According to Stillinger-Weber (force field), CdHg3S4 in P-43m has an excess enthalpy over a mechanical mixture of F-43m CdS and F-43m HgS of 0.033 meV/atom.